Simulation summary

TiSi$_{2}$ (Strukturbericht C54), (101) twin boundary, C on Si site (Si site, 1.2 Å from GB plane, Γ = 1/(0.80 nm²), axes a < b < c) was studied in DFT (r2SCAN) (remark: not checked against measurements), where its ΔE$_{seg}$ from a substitutional site in bulk TiSi$_{2}$ (negative = attractive) equals -0.42 eV.